DFT results

| crystal | symmetry | system | method | result |
|---|---|---|---|---|
| La4 O27 Ti2 W7 | No. 150 | wavelength: 633, thickness: 10 | r2SCAN meta-GGA | redness a* 42; yellowness b* 62; chroma C* 75; share of sunlight that a flat surface absorbs 38 %; transmittance of daylight through a film 10 nm thick 92 %; width of the hyperbolic range of photon energy 0.00 eV |
| N2 S2 Ti3 | No. 164 | - | r2SCAN meta-GGA | calculated band gap 0.00 eV |